ZnMgRbBr5 (space group C2/c); r2SCAN+rVV10; mean Bader basin volume (Rb): 28.1 Å³; mean Bader basin volume (Mg): 6.1 Å³; mean Bader basin volume (Zn): 13.8 Å³; mean Bader basin volume (Br): 39.2 Å³
AlMgAg2Se4 (space group I-4); r2SCAN+rVV10; mean Bader basin volume (Ag): 22.9 Å³; mean Bader basin volume (Mg): 6.8 Å³; mean Bader basin volume (Al): 6.2 Å³; mean Bader basin volume (Se): 35.6 Å³